At the r2SCAN+rVV10 level, a zero-bias junction of w-Al₀.₈₆B₀.₁₄N(0001) with N-terminated VN(111) on both sides (8-cation-plane film, zigzag-chain ordered alloy, rock-salt VN electrodes strained in-plane to match the film, single domain, plane 1 at the interface that P points away from) (remark: not checked against measurements; an electrode reconstructed; an interface reacted) shows a local density of states at the Fermi energy in cation plane 7 of 0.00098 per eV per cation and a local density of states at the Fermi energy in cation plane 8 of 0.0050 per eV per cation.

According to r2SCAN+rVV10, a shorted capacitor of tetragonal (P4mm) PbZr0.5Ti0.5O3 (001) between Pd(001) electrodes (17 cation planes thick, ending in (Zr,Ti)O2, ordered alloy, fcc Pd strained to fit the film, abrupt single-domain model, planes counted from the interface that the polarization points away from) (remark: not checked against measurements) has a local density of states at the Fermi energy in cation plane 7 of 1.2e-06 per eV per cation, a local density of states at the Fermi energy in cation plane 8 of 1.8e-06 per eV per cation, a local density of states at the Fermi energy in cation plane 9 of 5.3e-07 per eV per cation, a local density of states at the Fermi energy in cation plane 10 of 6.4e-06 per eV per cation, a local density of states at the Fermi energy in cation plane 11 of 1.9e-05 per eV per cation and a local density of states at the Fermi energy in cation plane 12 of 6.7e-05 per eV per cation.